Computed values

Task: estimate the r2SCAN result for the F_i defect in 3C-SiC.
Answer: d_min(F–C), q = +1 1.51 Å